Computed values

| compound | symmetry | case | functional | remark | result | experiment |
|---|---|---|---|---|---|---|
| Li₄Cr₃CoO₈ | P2 | - | r2SCAN meta-GGA | - | maximum site-projected spin moment 2.840 μB | - |
| Y2HfNbO7 | Cm | - | MACE-MPA-0 (machine-learned potential) | without LO-TO splitting | maximum zone-center phonon frequency (no LO-TO splitting) 767 1/cm | - |
| SrTi2SnS6 | P4/mmm | - | DFT (PBEsol) | - | E_form -1.15 eV/atom | - |
| tungsten trisulfide (WS₃) | Pm3̄m | - | PET-MAD-S 1.6 (machine-learned potential) | - | cell volume per atom 25.3 Å3/atom | - |
| ScAl₃O₆ | Cm | +1% biaxial strain in the (100) plane | rigid-ion Morse (force field) | - | cell volume per atom 10.0 Å3/atom | - |
| Na₄GdSn₆ | P6₃/mmc | - | PBE+U | - | lattice parameter along the a axis 10.24 Å; lattice parameter c 7.006 Å | - |
| ordered In₀.₅Ga₀.₂₅Al₀.₂₅As | Pm | - | HSE06 hybrid DFT | - | calculated minimum direct band gap 0.869 eV | - |
| ordered TaW₀.₅Mo₀.₅Se₄ | Pmm2 | +3.6% biaxial strain in the (010) plane, other dimensions held | PBE+D3(BJ) | - | energy difference ΔE with respect to the unstrained lattice 30.85 meV atom⁻¹; ⟨σ_∥⟩ (tension positive) 6.472 GPa | - |
| Y₃Si₂Cl | P3̄m1 | - | PET-OMAD-S (machine-learned potential) | - | lowest ω_opt(Γ) (< 0 if imaginary) 90.92 1/cm | - |
| Hf₃Zr₂C₂N₃ | R3m | +1.6% biaxial strain in the (0001) plane, other dimensions held | PET-OMAD-S (machine-learned potential) | - | energy difference ΔE with respect to the unstrained lattice 10.18 meV atom⁻¹; ⟨σ_∥⟩ (tension positive) 8.298 GPa | - |
| PdNi6Al | P4/mmm | - | DFT (PBE) | - | total magnetic moment per atom 0.27 Bohr magnetons per atom | - |
| Cd₂HgS₂Se | P3m1 | - | MACE-MPA-0 (machine-learned potential) | - | lowest ω_opt(Γ) (< 0 if imaginary) 25.14 1/cm | - |
| B2 ruthenium aluminide | - | +2.4% uniaxial strain along [001], other dimensions held | SevenNet-l3i5 (machine-learned potential) | - | lowest ω_opt(Γ) (< 0 if imaginary) 216.4 1/cm | - |
| barium pernitride (BaN₂) | I4/mmm | - | PBEsol+D3(BJ) | - | E_form -0.71 eV/atom | BaN2 (C2/c): formation enthalpy = -41 kcal/mol (298 K) |
| ordered W₀.₅Mo₀.₅Te₂ | P6̄m2 | -2.25% biaxial strain in the (0001) plane | optB88-vdW | - | calculated bandgap energy 0.72 eV | - |
| ordered Hf₀.₂₅Zr₀.₂₅Ti₀.₅O₂ | I4̄ | +1.5% biaxial strain in the (001) plane | MACE-MPA-0 (machine-learned potential) | - | cell volume per atom 11.2 Å3/atom | - |
| ordered Ga₀.₆₂₅Al₀.₃₇₅Se | P3m1 | +1% biaxial strain in the (0001) plane | HSE06@PBE | - | calculated minimum direct band gap 1.811 eV | - |
| NbWS₄ | P6̄m2 | - | rev-vdW-DF2 | - | cell volume per atom 18.7 Å3/atom | - |
| CdGeS₂ | I4/mcm | +3.6% biaxial strain in the (001) plane | rev-vdW-DF2 | - | cell volume per atom 27.7 Å3/atom | - |
| Ti₃VO₈ | P2/m | - | MACE-MPA-0 (machine-learned potential) | without LO-TO splitting | maximum zone-center phonon frequency (no LO-TO splitting) 756 1/cm | - |
| ordered In₀.₇₅Ga₀.₁₂₅Al₀.₁₂₅N | P3m1 | -4.5% uniaxial strain along [0001] | HSE06@PBE | - | calculated bandgap energy 1.40 eV | - |
| CuAl₂B₆ | C2/m | -2.4% biaxial strain in the (001) plane | DFT (PBEsol) | - | lattice parameter along the a axis 8.056 Å; unit-cell parameter b 2.932 Å; lattice parameter c 6.302 Å; ρ_calc 4.092 g/cc; mean NN distance 1.901 Å; shortest Al–neighbor distance in the first coordination shell 2.289 Å | - |
| ordered Sn₀.₀₆₂₅Si₀.₄₃₇₅Ge₀.₅ | P4̄m2 | at 6 GPa | PBE0@PBE | - | calculated minimum direct band gap 1.285 eV | - |
| ordered In₀.₅Ga₀.₅S₀.₅Se₀.₅ | P3m1 | - | PBE+D3(BJ) | - | lattice parameter along the a axis 3.814 Å; lattice parameter c 16.10 Å; ρ_calc 4.840 g/cc; mean NN distance 2.505 Å | - |